DFT (LDA) gives Zr2RuZn (space group P4/mmm) (remark: doubtful: it includes the strain energy of another functional's geometry) an energy of formation of -0.43 eV per atom. r2SCAN+D3(BJ)-ATM predicts that the (112̄0) face of ordered Cd₀.₄Zn₀.₆Se (space group No. 160) (8.2 Å film) has an ionization potential of 5.99 eV. AM05 predicts that SrSiF (space group No. 12) has a calculated band gap of 0.36 eV. MGGAC gives Ba₂CoSi₂O₇ (space group No. 15) a largest spin moment on one atom of 2.724 μB. HSE12 gives the (0 1 0) face of Y₇Pt₂Se₂ (space group No. 44) (22.6 Å film) a work function of 3.66 eV. HSEsol gives the (0 1 0) face of ordered Mg₀.₅Hg₀.₅S (space group No. 26) (14.0 Å film) an electron affinity of 4.51 eV. rVV10 gives a Bi substitutional on Te (Bi_Te) (site 6 of 7) in ScGeSb₃Te₇ (space group No. 156) (1 in 28) a substitution energy of 0.93 eV. DFT-PBEsol gives DyNiSb2 (space group P4/nmm) a net moment of 1.18 μB per atom. DFT-r2SCAN predicts that a neutral missing Co atom (v_Co) (next to 5 Ge and 8 Ni) in ordered CoNi₃Si₀.₅Ge₁.₅ (space group No. 6) (24-atom cell) has a density of states within about 0.4 eV of the Fermi level of 0.538 states/eV per atom. DFT-PBEsol gives ordered SrSi₀.₂₅Ge₀.₇₅ (space group No. 25) a density of states within about 0.4 eV of the Fermi level of 0.428 states/eV per atom. DFT-PBEsol gives ordered ScTa₀.₅Nb₀.₅O₄ (space group No. 8) a volume of 13.6 Å³ per atom. r2SCAN+D3(BJ)-ATM predicts that Zr₃Zn₄In₂ (space group No. 12) has a calculated band gap of 0.00 eV. r2SCAN+SOC gives a Nb substitutional on Zr (Nb_Zr) in YZr₂Zn₉ (space group No. 12) (1 in 6) (remark: doubtful: it includes the strain energy of another functional's geometry) a substitution energy of 0.53 eV. TASK predicts that the (1 1 0) face of RbIn₄I₅ (space group No. 87) (7.7 Å film) has an electron affinity of 1.72 eV. DFT-HSE06 predicts that the (100) surface of CaPt2Ga2 (space group I4/mmm) (6.1 Å film) has a work function of 3.82 eV. WC gives a neutral Nb-on-Cu antisite (Nb_Cu) in Nb₂MoCu (space group No. 123) (32-atom cell, from the pure elements) (remark: doubtful: it includes the strain energy of another functional's geometry) a defect formation energy of 0.13 eV. DFT-PBEsol predicts that the (1 0 0) face of NbFeNiGa (space group No. 119) (5.8 Å film) has a density of states within about 0.2 eV of the Fermi level of 0.995 states/eV per atom. MACE-MPA-0 (machine-learned potential) gives the (1 1 0) face of Zr₅Mo (space group No. 123) (9.3 Å film) a surface energy of 1.51 J/m². DFT-r2SCAN predicts that the (1 0 1) face of Mg₄AlSn (space group No. 123) (3.9 Å film) has a mean distance to the nearest neighbour of 2.800 Å, a distance between the film's outermost nuclei of 1.418 Å and a shortest distance between two atoms of 2.790 Å. DFT-PBEsol gives the (1 0 0) face of GdCo₂B₂C (space group No. 139) (7.0 Å film) a mean distance to the nearest neighbour of 1.818 Å, a distance between the film's outermost nuclei of 5.550 Å and a shortest distance between two atoms of 1.461 Å. r2SCAN+rVV10 gives V3Rh7 (space group C2/m) a density of states within about 0.2 eV of the Fermi level of 0.747 states/eV per atom. r2SCAN+SOC predicts that a neutral missing W atom (v_W) in W₂Mo₁₃ (space group No. 2) (30-atom cell, Mo-rich) (remark: doubtful: it includes the strain energy of another functional's geometry) has a defect formation energy of 3.21 eV. DFT-r2SCAN gives the (110) surface of HfTa3WC5 (space group I4mm) (4.5 Å film) a mean distance to the nearest neighbour of 2.144 Å, a distance between the film's outermost nuclei of 2.280 Å and a shortest distance between two atoms of 2.071 Å. DFT-HSE06 predicts that the (1 1 0) face of ordered Sn₀.₂₅Ge₀.₇₅ (space group No. 44) (11.9 Å film, hydrogen-capped) has a calculated band gap of 1.07 eV.